With r²SCAN, we obtain for Bi at the Σ9 (221)[1-10] symmetric tilt grain boundary in fcc Au (substituting for Au 1.8 Å from the boundary plane, one solute atom per 0.77 nm²) (remark: this method missed its lab check) a segregation energy from a substitutional site in bulk Au (negative if bound) of -0.32 eV.